| crystal | symmetry | case | functional | remark | E_f [eV] |
|---|---|---|---|---|---|
| La2Pt4Ga3Si | P-4m2 | neutral Pt-on-Ga antisite (5-fold site), 30-atom cell, from the pure elements | hybrid DFT (HSE06) | doubtful: it includes the strain energy of another functional's geometry | 1.11 |
| RhPdCuIn | F-43m | neutral Rh-on-Cu antisite, 32-atom cell, from the pure elements | DFT (r2SCAN) | doubtful | 1.07 |
| La-Cu compound LaCu5 | F-43m, #216 | neutral interstitial hydrogen, La-rich environment, 24 atoms per supercell | SevenNet-l3i5 (machine-learned potential) | - | -0.29 |
| AgFr2SbCl6 | Fm-3m, #225 | neutral vacant francium site, 30-atom host supercell, chemical potentials taken from the elemental phases | PET-MAD-S 1.6+D3(BJ) (machine-learned potential) | - | 3.32 |
| VSnS4 (vanadium tin sulfide) | P2/c, #13 | neutral sulfur-on-tin antisite, 24-atom host supercell, chemical potentials taken from the elemental phases | HSE06+D3(BJ) | doubtful: it includes the strain energy of another functional's geometry | 2.43 |
| HfTaV2Ge2 (hafnium tantalum vanadium germanide) | P4mm, #99 | neutral vacant tantalum site, 24-atom host supercell, chemical potentials taken from the elemental phases | hybrid DFT (HSE06) | doubtful: it includes the strain energy of another functional's geometry | 3.22 |
| CaLaFe2O6 (calcium lanthanum iron oxide) | R32, #155 | neutral vacant iron site, 40-atom host supercell, chemical potentials taken from the elemental phases | hybrid DFT (HSE06) | doubtful: it includes the strain energy of another functional's geometry | 5.97 |
| SrGeV2O8 | P-3, #147 | neutral vacant vanadium site, 36-atom host supercell, chemical potentials taken from the elemental phases | MS1 | doubtful: it includes the strain energy of another functional's geometry | 11.29 |
| Ca2KO6I | R3, #146 | neutral vacant calcium site (site 1 of 2), 40-atom host supercell, chemical potentials taken from the elemental phases | mBEEF | doubtful: it includes the strain energy of another functional's geometry | 9.46 |
| KAgCO3 | Pcca | neutral C vacancy, 24-atom cell, from the pure elements | MACE-MPA-0 (machine-learned potential) | - | 7.61 |
| Cd4Zn3S4Se3 | R3m | neutral Zn vacancy (next to 4 S), 42-atom cell, from the pure elements | DFT (r2SCAN) | - | 4.37 |
| PbSrTeO6 | P312, #149 | neutral vacant oxygen site, 27-atom host supercell, chemical potentials taken from the elemental phases | hybrid DFT (HSE06) | - | 2.33 |
| Pd-Ag-Sn compound Pd2AgSn | P4/mmm, #123 | neutral interstitial palladium, 32-atom host supercell, chemical potentials taken from the elemental phases | DFT (r2SCAN) | - | 2.44 |
| Al7P3As4 | R3m, #160 | neutral aluminum-on-arsenic antisite (site 2 of 4), 56-atom host supercell, chemical potentials taken from the elemental phases | BEEF-vdW | doubtful: it includes the strain energy of another functional's geometry | 3.43 |
| Nb5Te (niobium telluride) | Cmmm, #65 | neutral vacant tellurium site, Nb-rich environment, 24 atoms per supercell | PET-OMat-S (machine-learned potential) | - | 2.29 |
| ordered MoS1.5Te0.5 | C2/m, #12 | neutral molybdenum-on-tellurium antisite, 24-atom host supercell, chemical potentials taken from the elemental phases | optB86b-vdW | doubtful: it includes the strain energy of another functional's geometry | 4.25 |
| Pb2ZrTiO6 (lead zirconate titanate 50/50) | Cm, #8 | neutral vacant oxygen site (next to 1 Pb, 1 Ti and 1 Zr), 40-atom host supercell, chemical potentials taken from the elemental phases | DFT (PBEsol) | - | 4.97 |
| TiGaF6 (titanium gallium fluoride) | R-3, #148 | neutral vacant titanium site, 32-atom host supercell, chemical potentials taken from the elemental phases | DFT (PBEsol) | - | 5.20 |
| Zn7S6Te | R3m, #160 | neutral vacant sulfur site (site 6 of 6), 42-atom host supercell, chemical potentials taken from the elemental phases | r2SCAN+D3(BJ) | - | 4.07 |
| Hf-Cu-Zn compound HfCuZn | P-6m2, #187 | neutral zinc-on-copper antisite, 36-atom host supercell, chemical potentials taken from the elemental phases | DFT (r2SCAN) | - | -0.20 |
| Ti4WGe3 (titanium tungsten germanide) | C2/c, #15 | neutral vacant germanium site (next to 8 Ti and 2 W), 32-atom host supercell, chemical potentials taken from the elemental phases | DFT (r2SCAN) | - | 3.88 |
| Ga2Al6As5Sb3 | Cm | neutral As vacancy (site 3 of 5), 32-atom cell, from the pure elements | DFT (r2SCAN) | - | 4.07 |
| Ca-Ir-Rh compound Ca2IrRh3 | R-3m, #166 | neutral vacant iridium site, 24-atom host supercell, chemical potentials taken from the elemental phases | DFT (LDA) | doubtful: it includes the strain energy of another functional's geometry | 1.70 |
| In3N2P | Cc, #9 | neutral interstitial oxygen, 36-atom host supercell, chemical potentials taken from the elemental phases | rMS-RPBEl | doubtful: it includes the strain energy of another functional's geometry | -0.67 |